Compound  System  Method  Remark  Length of the breaking Ru-F bond in the transition state [Å]  Modulus of the imaginary harmonic frequency of the transition structure on a rigid slab [cm⁻¹]  q_Bader(ads) at the TS [e]  Zero-point vibrational energy correction to the forward reaction barrier [eV]
*RuF₅ → *RuF₄ + *F on Ru(0001) predosed with aluminum to 13.8 atoms nm⁻²  periodic surface cell of 1.02 square nanometres  rev-vdW-DF2  further bonds break past the saddle  2.26  267  -3.37  -0.03